* CsRbNaAs (P63mc): HSE06 energy of mixing from Rb2NaAs and Cs2NaAs in the P63/mmc structure 6.234 meV/atom